r²SCAN ΔSCF on r²SCAN+rVV10 geometries predicts that a surface Si atom (bonded to 3 Si, and to Si of the adsorbate; 1.9 Å below the adsorbate-free surface's top heavy atom) beside reacted SiH2 (turned into ClH2Si (with Cl from the slab, on Si)) on Cl–Si(100)(2×1) with one Si–Cl bond per dimer atom (at a coverage of 0.85/nm²) (remark: its lab check passed, but had no case like this; other products may be lower) has a BE(Si 2p3/2) relative to E_vac of the surface prior to adsorption (single-line experimental calibration) of 104.94 eV, a Si 2p3/2 BE shift from the substrate signal of 0.01 eV, an initial-state contribution to the Si 2p3/2 core-level shift relative to the substrate peak of -0.09 eV and a ΔBE_final(Si 2p3/2) vs. substrate peak of 0.10 eV.